DFT results

Within PBEsol, InAl3P4 [I4/mmm, No. 139] is found to have a V/N of 17.2 Å³/atom. Within RS-DDH, Rb2TlBr3 [Immm, No. 71] (constrained to the K2TlBr3 lattice) is found to have a theoretical min. direct gap of 5.465 eV. Within PBEsol, cubic CsPbCl3 [Pm-3m] (-1% biaxial strain in the (001) plane) is found to have a total energy per atom referenced to zero strain of 1.689 meV atom⁻¹ and a mean in-plane stress (negative in compression) of -0.692 GPa. Within r²SCAN, RhIn3 [P42/mnm, No. 136] (under 4 GPa pressure) is found to have a theoretical band gap of 0.00 eV. Fe3Mn3Pt2Ni2 [Pm, No. 6] was studied in PBEsol, where its density equals 11.57 g/cm^3, its mean NN distance equals 2.437 Å, its cell parameter a equals 6.507 Å, its unit-cell parameter b equals 2.804 Å, its unit cell dimension c equals 6.609 Å and its conventional-cell β equals 90.99 °. CuAlTiSe4 [I-4, No. 82] was studied in PBEsol, where its c33 equals 57.55 GPa, its c44 equals 20.47 GPa, its median ħω of optical transitions equals 2.820 eV, its Poisson's ratio ν_H in the Hill approximation equals 0.309, its longitudinal wave speed c_L in a polycrystal equals 3.485 km/s and its transverse elastic wave velocity in the polycrystal equals 1.831 km/s. ZrCuAl [Imma, No. 74] was studied in PET-OMAD-S (machine-learned potential), where its V/N equals 15.9 Å³/atom. Within CHGNet 0.3.0 (machine-learned potential), V2Ti2O7 [Fd-3m, No. 227] is found to have a K_0 of 193 GPa. Within EAM (force field), WNi4Al3 [I4/mmm, No. 139] is found to have a V/N of 13.7 Å³/atom. Within GAM, Mg2PN3 [Cmc21] is found to have a K_0 of 150 GPa. Within SevenNet-l3i5 (machine-learned potential), Cs3InF4 [R3m, No. 160] is found to have a frequency of the lowest Γ-point optical mode (negative values denote imaginary frequencies) of 40.45 cm^-1. Within DD-r²SCANH, CO2 (carbon dioxide) [R-3m, No. 166] is found to have a theoretical band gap of 12.03 eV.